Computed values

r2SCAN gives Co8N (Fm-3m) a magnetic moment of 1.5 μB per atom. PBEsol gives the (101) surface of FeBi2 (I4/mcm) (6.5 Å film) a magnetic moment of 0.8 μB per atom. HSE12s gives Mn3Ir3Co3Pb2Si (Imm2) a magnetic moment of 1.5 μB per atom. HISS predicts that an In2VO5(0 0 1) slab (Cmcm) (t_film = 15.4 Å) has a magnetic moment of 0.1 μB per atom. LDA gives Co3PtAl4 (Im-3m) a magnetic moment of 0.1 μB per atom. PBEsol gives a Cs2PuO2Cl4(0 0 1) slab (C2/m) (t_film = 5.9 Å) a magnetic moment of 0.2 μB per atom. PBEsol gives a MnZn2N3(1 0 0) slab (Cmc2_1) (t_film = 4.7 Å) (remark: not the ground state) a magnetic moment of 0.3 μB per atom. TASK predicts that a TiVO4(0 1 0) slab (P2_1/m) (t_film = 9.2 Å) has a magnetic moment of 0.2 μB per atom. HISS predicts that Pt4NiAg (P4/mmm) has a magnetic moment of 0.3 μB per atom. TM gives K2OsBr6 (C2/m) a magnetic moment of 0.2 μB per atom. r2SCAN+rVV10 predicts that a Ti2CoPd(1 1 0) slab (P4/mmm) (t_film = 7.9 Å) (remark: doubtful) has a magnetic moment of 0.1 μB per atom. r2SCAN gives the (110) surface of Ir4Co (I4/m) (8.4 Å film) a magnetic moment of 0.5 μB per atom. PBEsol gives a BaAgCrTe3(0 1 0) slab (P2_1/m) (t_film = 8.5 Å) a magnetic moment of 0.5 μB per atom. HSE06 predicts that a MnFe2Ni3(1 1 0) slab (Amm2) (t_film = 6.1 Å) has a magnetic moment of 2.1 μB per atom. SOGGA gives CuAlF6 (R-3) a magnetic moment of 0.2 μB per atom. r2SCAN predicts that a MnRhPtAl(1 1 0) slab (F-43m) (t_film = 4.3 Å) has a magnetic moment of 1.2 μB per atom. HSE06 predicts that MnCo2Ga8 (Cmmm) has a magnetic moment of 0.4 μB per atom. r2SCAN predicts that the (010) surface of Co2V2O7 (C2/m) (12.7 Å film) has a magnetic moment of 0.5 μB per atom. HSE06 gives Sr2FeTaO6 (P2_1/c) (remark: not the ground state) a magnetic moment of 0.5 μB per atom. HSE06 predicts that a MnFeSi2(1 0 0) slab (P2_1) (t_film = 8.9 Å) has a magnetic moment of 1.2 μB per atom. PBEsol predicts that an orthorhombic GdInO3(1 0 0) slab (t_film = 8.8 Å) has a magnetic moment of 1.4 μB per atom. AM05 predicts that Pd2Ni3 (Pm) has a magnetic moment of 0.5 μB per atom. PBEsol+SOC gives Pr2O2Te (I4/mmm) a magnetic moment of 0.8 μB per atom. r2SCAN gives a Fe5Zn(0 1 0) slab (Cmmm) (t_film = 5.9 Å) a magnetic moment of 2.3 μB per atom.